According to r2SCAN, a nearest-neighbor S_C–N_i pair in 4H-silicon carbide (4H polytype, charge +1, C1 symmetry, local vibrational mode: the highest of 2 found about its light atoms, an asymmetric C-N-Si stretch) has a mode kinetic energy fraction on the defect N of 0.68, a squared amplitude of the normalized mass-weighted eigenvector on a C atom 1.43 Å from the defect N of 0.24, a squared amplitude of the normalized mass-weighted eigenvector on a Si atom 1.64 Å from the defect N of 0.06 and a vibration angle of the defect's N atom with respect to the c-axis of 70 deg.